First-principles data

compound	symmetry	case	functional	remark	result
(001)-oriented InGa2AlO6 surface	C2/c, #15	thickness t = 5.2 Å	r²SCAN+rVV10	-	computed band gap Eg 2.33 eV
Cs4La4Bi4SeS	Cmmm	-	DFT (PBEsol)	doubtful: it relaxed to a cell whose proportions differ from the given one's by over 8%	mean atomic volume 43.3 Å³ per atom
La8Sb5S3	R-3m	-	MS1	-	mean atomic volume 31.2 Å³ per atom
BaAg2SiSTe3	P1	O substituting for S, 1 in 4	HSEsol	-	computed width of the largest electronic gap close to EF 1.420 eV; computed energy separation between the highest filled and lowest empty states 1.420 eV
TaMo2Se6	Cm, #8	2D sheet, 1 monolayer	rVV10	-	heat of formation -0.53 eV per atom
Al3In2GaSe6	Cm	-	HSE06+D3	-	crystal density 4.407 g/cc; mean NN distance 2.461 Å; cell length a 19.93 Å; length of lattice vector b 3.820 Å; cell length c 8.755 Å; conventional unit cell angle β 105.1 °
(11-20)-oriented Mg2Zn3Se4Te surface	R3m, #160	thickness t = 8.2 Å	SOGGA	-	ionisation energy 5.72 eV
Mg4ScRh5	P4/mmm, #123	Mg-site Ca (next to 5 Mg, 8 Rh and 1 Sc), site fraction 1/16	r2SCAN meta-GGA	-	N(E) within ~0.4 eV of EF 0.487 states/eV per atom
GeTe	P3m1, #156	2D sheet, 2L	MS0	doubtful	ionisation energy 5.06 eV
Si3Ge2Sn	Cm, #8	-	PET-OMat-S (machine-learned potential)	-	Debye temperature from elastic constants 373.8 K
Si2GeSn	P3m1, #156	neutral vacancy on the Ge sublattice (next to 1 Si and 3 Sn), supercell of 36 atoms	r2SCAN meta-GGA	doubtful: the moment doesn't fit the electron count, so bands are partly filled on this k-mesh	total spin magnetic moment of the cell 0.750 Bohr magnetons; largest atomic spin magnetic moment 0.066 Bohr magnetons
(10-10)-oriented Rb2AgCoCl6 surface	P-3m1, #164	thickness t = 11.8 Å	DFT (PBEsol)	-	electron affinity χ 3.97 eV